DFT results

Q: What does rev-vdW-DF2 give for the reaction MoH2Cp2* + H* → MoH2(Cp)* + CpH* on Mo(110) (remark: the saddle is only one stage's, and another may be higher; DFT didn't follow the whole path)?
A: The Mo-C separation at the saddle point for the dissociating bond is 2.52 Å, the C-H bond length in the transition state (forming bond) is 1.49 Å, the magnitude of the imaginary vibrational wavenumber at the saddle point, slab kept rigid is 820 cm-1 and the total net Bader charge of the adsorbed species in the TS geometry is -1.53 e.